DFT results

Q: What does LDA+U give for an atomically thin sheet of trigonal MgMn2O8 in P-3m1 (3 monolayers)?
A: The EA is 6.7 eV.

Task: estimate the HSE06 result for the (100) surface of RbGdTe4 in P4/nbm (13.5 Å film).
Answer: EA 3.5 eV

Q: What does r2SCAN give for the (100) facet of orthorhombic Ag2TeS in Cmc21 (4.4 Å thin film)?
A: The EA is 3.7 eV.

Q: What does r2SCAN give for the (11-20) facet of trigonal Mg2NiO3 in P-3m1 (6.0 Å thin film)?
A: The EA is 3.4 eV.

Task: estimate the PBE0@PBE result for an atomically thin sheet of rhombohedral SbInSeTe2 in R3m (2 monolayers) (remark: doubtful).
Answer: EA 3.8 eV

Task: estimate the PBEsol result for the (010) facet of monoclinic Cu2HgGeSSe3 in Cm (4.0 Å thin film).
Answer: EA 4.5 eV

Task: estimate the TM result for the (110) facet of tetragonal CuAsO4 in I41md (9.0 Å thin film).
Answer: EA 7.3 eV

Task: estimate the HSEsol result for a sheet of Sb4STe5 in Cm (3 layers) (remark: doubtful).
Answer: EA 4.2 eV

Task: estimate the HSE06 result for the (001) facet of orthorhombic Pb5S4Te in Immm (10.6 Å thin film).
Answer: EA 4.3 eV

Q: What does vdW-DF2 give for the (100) facet of tetragonal RbSrSb in P4/nmm (8.4 Å thin film)?
A: The EA is 2.4 eV.

Q: What does r2SCAN give for the (001) facet of monoclinic GeSiO4 in P21/c (9.4 Å thin film)?
A: The EA is 4.1 eV.

Q: What does optPBE-vdW give for a sheet of WMo4Se10 in Cm (2 layers) (remark: doubtful)?
A: The EA is 4.1 eV.

Task: estimate the HSE06 result for the (10-10) surface of Pb5CdS6 in P-3m1 (10.7 Å film).
Answer: EA 3.8 eV

Q: What does r2SCAN give for the (001) facet of orthorhombic Ra2PdO3 in Immm (13.5 Å thin film)?
A: The EA is 1.8 eV.

Task: estimate the N12-SX result for the (100) facet of tetragonal ThCuAsO in P4/nmm (7.9 Å thin film) (remark: doubtful: this k-mesh is coarse for a metal).
Answer: EA 2.7 eV

Task: estimate the optB88-vdW result for the (11-20) facet of trigonal Hf2CN4 in P-3m1 (3.5 Å thin film).
Answer: EA 3.5 eV

Task: estimate the r2SCAN result for the (110) facet of cubic ZnO2 in Pa-3 (5.2 Å thin film).
Answer: EA 3.9 eV

Task: estimate the r2SCAN result for the (100) facet of monoclinic Sr5N2S2 in C2/m (11.3 Å thin film).
Answer: EA 1.9 eV

Task: estimate the N12-SX result for the (010) surface of Ag2Zn2TeO6 in C2/m (4.6 Å film).
Answer: EA 3.4 eV

Q: What does optPBE-vdW give for the (11-20) facet of rhombohedral KBrF6 in R-3m (3.8 Å thin film)?
A: The EA is 4.2 eV.

Q: What does HSE06 give for the (010) facet of monoclinic Ga4N3As in Cm (8.4 Å thin film)?
A: The EA is 3.9 eV.

Task: estimate the LDA result for a sheet of CrS2 in R3m (3 layers) (remark: doubtful).
Answer: EA 5.1 eV

Task: estimate the MS1 result for the (11-20) facet of rhombohedral CsO3Br in R3m (16.1 Å thin film).
Answer: EA 1.6 eV

Task: estimate the r2SCAN result for the (101) facet of tetragonal KTlCl4 in I41/a (12.6 Å thin film).
Answer: EA 4.4 eV

Task: estimate the r2SCAN+rVV10 result for the (100) facet of monoclinic AlB5N6 in C2 (7.9 Å thin film).
Answer: EA 4.4 eV

Q: What does rSCAN give for a sheet of Ga2SeS in R3m (3 layers) (remark: doubtful)?
A: The EA is 3.6 eV.

Q: What does r2SCAN give for an atomically thin sheet of monoclinic HgPtCl6 in C2/m (3 monolayers)?
A: The EA is 5.4 eV.

Task: estimate the r2SCAN+D3(BJ)-ATM result for the (110) facet of tetragonal CaSiN2 in I-42d (9.2 Å thin film).
Answer: EA 1.4 eV

Task: estimate the HSE06 result for the (100) surface of RbKCaH4 in I4mm (4.4 Å film).
Answer: EA 0.6 eV

Task: estimate the TM result for a sheet of InGeTe3 in R-3 (2 layers).
Answer: EA 4.3 eV

Q: What does r2SCAN give for the (010) surface of Sr2PdO4 in Pbam (14.6 Å film)?
A: The EA is 3.1 eV.

Q: What does LDA give for the (100) facet of tetragonal Li2TlAsS4 in I-42m (16.5 Å thin film)?
A: The EA is 4.7 eV.